According to r2SCAN+rVV10, Sr-doped antipolar orthorhombic Pbca Hf0.5Zr0.5O2 with 3.12% Sr on the cation sites and 1.56% charge-compensating O vacancies on the O sites (lattice-matched to the polar phase's (111) plane under -3% biaxial strain, own minimum-energy orientation, cation disorder from a single Zr16Hf15SrO63 SQS) has a mean Bader charge on Sr atoms of 1.59 e, a mean Bader charge on Hf atoms of 2.72 e, a mean Bader charge on Zr atoms of 2.68 e and a mean Bader charge on O atoms of -1.35 e.